DFT results

- reactant complex of the gas-phase addition MoO2(acac)2 + N2H4 → MoO(NH2NH)(acac)2(OH), singlet; acac: acetylacetonate: r²SCAN-D4//ωB97X-D3(BJ) (remark: not checked against measurements) enthalpy at 298 K with respect to the infinitely separated reactants -34.6 kJ/mol
- intermediate of the gas-phase oxidative addition Ru(chd)(CO)2 + PH3 → RuH(PH2)(chd)(CO)2, singlet, with both the old and the new bonds; chd: 1,3-cyclohexadiene: PBE0-D3(BJ)//ωB97X-D3(BJ) (remark: not checked against measurements) enthalpy at 298 K with respect to the infinitely separated reactants -74.2 kJ/mol
- Ti(CH3)3I···Al(CH3)2I product complex formed by gas-phase ligand exchange between Ti(CH3)2I2 and Al(CH3)3, multiplicity = 1: r²SCAN-D4//ωB97X-D3(BJ) (remark: not checked against measurements) enthalpy at 298 K with respect to the infinitely separated reactants -26.4 kJ/mol
- product adduct of the vapor-phase abstraction step Al(CH3)3 + O → Al(CH2)(CH3)2 + OH, triplet electronic state: PW6B95-D3(BJ)//ωB97X-D3(BJ) (remark: not checked against measurements) enthalpy at 298 K with respect to the infinitely separated reactants -228.5 kJ/mol
- entrance-channel complex of the gas-phase RhF6 + PH3 → Rh(PH2)F5 + HF protolysis, spin quartet: ωB97M-V//ωB97X-D3(BJ) (remark: not checked against measurements) enthalpy at 298 K with respect to the infinitely separated reactants -167.7 kJ/mol
- complex of Al(C2H5)3 with atomic chlorine that precedes the gas-phase abstraction yielding Al(C2H4)(C2H5)2 and HCl, doublet state: ωB97M-V//ωB97X-D3(BJ) (remark: not checked against measurements) enthalpy at 298 K with respect to the infinitely separated reactants -238.2 kJ/mol
- complex of W(CH3)6 with atomic chlorine that precedes the gas-phase abstraction yielding W(CH2)(CH3)5 and HCl, doublet state: ωB97M-V//ωB97X-D3(BJ) (remark: not checked against measurements) enthalpy at 298 K with respect to the infinitely separated reactants -31.0 kJ/mol
- the reactant complex of the gas-phase protolysis Si(CH3)2(N(CH3)2)(OCH3) + CH3OH → Si(CH3)(N(CH3)2)(OCH3)2 + CH4, singlet: ωB97M-V//ωB97X-D3(BJ) (remark: not checked against measurements) enthalpy at 298 K with respect to the infinitely separated reactants -25.3 kJ/mol
- product complex of the gas-phase protolysis Mo(CH2CHCH2)Cp(CO)2 + H2O2 → Mo(OOH)Cp(CO)2 + CH3CHCH2, multiplicity = 1: PBE0-D3(BJ)//ωB97X-D3(BJ) (remark: not checked against measurements) enthalpy at 298 K with respect to the infinitely separated reactants -9.0 kJ/mol
- entrance-channel complex of the gas-phase W(OH)2Cl4 + H2O → W(OH)3Cl3 + HCl protolysis, multiplicity = 1: PBE0-D3(BJ)//ωB97X-D3(BJ) (remark: not checked against measurements) enthalpy at 298 K with respect to the infinitely separated reactants -51.7 kJ/mol
- intermediate species in the vapor-phase ligand exchange of SnH2Cl2 with AlH3 producing SnH3Cl and AlH2Cl, singlet, with both the reactant and the product bonds: r²SCAN-D4//ωB97X-D3(BJ) (remark: not checked against measurements) enthalpy at 298 K with respect to the infinitely separated reactants -68.4 kJ/mol
- the product complex of the gas-phase abstraction Ni(tmeda)Cl2 + Cl → Ni(CH3N(CH2)CH2CH2N(CH3)CH3)Cl2 + HCl, doublet; tmeda: tetramethylethylenediamine: PW6B95-D3(BJ)//ωB97X-D3(BJ) (remark: not checked against measurements; spin-contaminated) enthalpy at 298 K with respect to the infinitely separated reactants -129.1 kJ/mol
- TaClF4···SiF(CH3)3 product complex formed by gas-phase ligand exchange between TaF5 and SiCl(CH3)3, multiplicity = 1: PW6B95-D3(BJ)//ωB97X-D3(BJ) (remark: not checked against measurements) enthalpy at 298 K with respect to the infinitely separated reactants -76.7 kJ/mol
- the reactant complex of the gas-phase reaction MoO2(acac)2 + SiH3NHSiH3 → MoO2(N(SiH3)2)(acac) + Hacac, singlet; second reactant: a molecular model of an imide bridge; surface modeled: silicon nitride; Hacac: acetylacetone (enol), acac: acetylacetonate: ωB97M-V//ωB97X-D3(BJ) (remark: not checked against measurements) enthalpy at 298 K with respect to the infinitely separated reactants -37.3 kJ/mol
- gas-phase reactant complex of SnCl2 + HN(CH3)2 -> Sn(N(CH3)2)Cl + HCl (protolysis), multiplicity = 1: r²SCAN-D4//ωB97X-D3(BJ) (remark: not checked against measurements) enthalpy at 298 K with respect to the infinitely separated reactants -112.9 kJ/mol
- gas-phase adduct of RuH2(PF3)3 with CH3CH2I preceding oxidative addition to form RuH2(C2H5)I(PF3)3, multiplicity = 1: ωB97M-V//ωB97X-D3(BJ) (remark: not checked against measurements) enthalpy at 298 K with respect to the infinitely separated reactants -114.2 kJ/mol